Calculated properties

With r²SCAN+rVV10, we obtain for monoclinic Ba₃PdO (C2/c) a Ba 5p PDOS per atom integrated over occupied states of 5.9, a barium 5p band centre (filled states only, Fermi level at zero) of -13.98 eV, a Pd 4d PDOS per atom integrated over occupied states of 9.7, a palladium 4d band centre (filled states only, Fermi level at zero) of -2.63 eV, an O 2p PDOS per atom integrated over occupied states of 5.2 and an oxygen 2p band centre (filled states only, Fermi level at zero) of -3.71 eV.

Calculations on triclinic C₁₂H₁₉NOZn (P1̄) with r²SCAN+rVV10 yield a C 2p PDOS per atom integrated over occupied states of 2.9, a VBM-referenced center of mass of the occupied C 2p partial DOS of -5.29 eV, an O 2p PDOS per atom integrated over occupied states of 5.0 and a VBM-referenced center of mass of the occupied O 2p partial DOS of -3.15 eV.

Calculations on hexagonal Sc₃RhIn₂Al₃ (P6̄2m) with r²SCAN yield a Sc 3d PDOS per atom integrated over occupied states of 1.8, a scandium 3d band centre (filled states only, Fermi level at zero) of -1.60 eV, a Rh 4d PDOS per atom integrated over occupied states of 8.4, a rhodium 4d band centre (filled states only, Fermi level at zero) of -2.70 eV, an In 5s PDOS per atom integrated over occupied states of 1.1 and an indium 5s band centre (filled states only, Fermi level at zero) of -6.11 eV.

Calculations on Y2ScZrO (P4/mmm) with r²SCAN yield an O 2p PDOS per atom integrated over occupied states of 4.9 and an oxygen 2p band centre (filled states only, Fermi level at zero) of -5.81 eV.

With r²SCAN, we obtain for Sc3MgO (Pmmm) a Sc 3d PDOS per atom integrated over occupied states of 1.9, a scandium 3d band centre (filled states only, Fermi level at zero) of -1.32 eV, an O 2p PDOS per atom integrated over occupied states of 5.0 and an oxygen 2p band centre (filled states only, Fermi level at zero) of -6.73 eV.

Calculations on CsCrUO6 (P21/c) with r²SCAN+U yield a Cs 5p PDOS per atom integrated over occupied states of 6.0, a VBM-referenced center of mass of the occupied Cs 5p partial DOS of -6.65 eV, a Cr 3d PDOS per atom integrated over occupied states of 3.9, a VBM-referenced center of mass of the occupied Cr 3d partial DOS of -3.97 eV, a U 6d PDOS per atom integrated over occupied states of 1.7 and a VBM-referenced center of mass of the occupied U 6d partial DOS of -3.83 eV.

With r²SCAN+rVV10, we obtain for RbSrSbS4 (P21/m) a Rb 4p PDOS per atom integrated over occupied states of 6.0, a VBM-referenced center of mass of the occupied Rb 4p partial DOS of -9.89 eV, a Sb 5s PDOS per atom integrated over occupied states of 1.3, a VBM-referenced center of mass of the occupied Sb 5s partial DOS of -10.47 eV, a Sb 5p PDOS per atom integrated over occupied states of 2.6 and a S 3p PDOS per atom integrated over occupied states of 4.9.

With r²SCAN+rVV10, we obtain for monoclinic CsAuPSe₂S (C2/m) a Cs 5p PDOS per atom integrated over occupied states of 6.0, a VBM-referenced center of mass of the occupied Cs 5p partial DOS of -7.67 eV, an Au 5d PDOS per atom integrated over occupied states of 9.6, a VBM-referenced center of mass of the occupied Au 5d partial DOS of -3.04 eV, a P 3p PDOS per atom integrated over occupied states of 3.0 and a Se 4p PDOS per atom integrated over occupied states of 4.5.

Calculations on orthorhombic Nb₃PN (Cmcm) with r²SCAN yield a Nb 4d PDOS per atom integrated over occupied states of 4.0, a niobium 4d band centre (filled states only, Fermi level at zero) of -3.20 eV, a P 3p PDOS per atom integrated over occupied states of 3.5, a phosphorus 3p band centre (filled states only, Fermi level at zero) of -5.30 eV, a N 2p PDOS per atom integrated over occupied states of 4.0 and a nitrogen 2p band centre (filled states only, Fermi level at zero) of -6.05 eV.

Calculations on CsAuI2Cl (I4/mmm) with r²SCAN+rVV10 yield a Cs 5p PDOS per atom integrated over occupied states of 6.0, a VBM-referenced center of mass of the occupied Cs 5p partial DOS of -7.70 eV, an Au 5d PDOS per atom integrated over occupied states of 9.4, a VBM-referenced center of mass of the occupied Au 5d partial DOS of -3.61 eV, an I 5p PDOS per atom integrated over occupied states of 5.3 and a VBM-referenced center of mass of the occupied I 5p partial DOS of -1.94 eV.

With r²SCAN, we obtain for tetragonal Mg₂PtIn (P4/mmm) a Pt 5d PDOS per atom integrated over occupied states of 9.4, a platinum 5d band centre (filled states only, Fermi level at zero) of -3.59 eV, an In 5s PDOS per atom integrated over occupied states of 1.4, an indium 5s band centre (filled states only, Fermi level at zero) of -5.51 eV, an In 5p PDOS per atom integrated over occupied states of 2.8 and an indium 5p band centre (filled states only, Fermi level at zero) of -3.05 eV.

Calculations on ErSi (Pnma) with r²SCAN yield an Er 5d PDOS per atom integrated over occupied states of 2.2, an erbium 5d band centre (filled states only, Fermi level at zero) of -2.27 eV, a Si 3p PDOS per atom integrated over occupied states of 2.9 and a silicon 3p band centre (filled states only, Fermi level at zero) of -3.17 eV.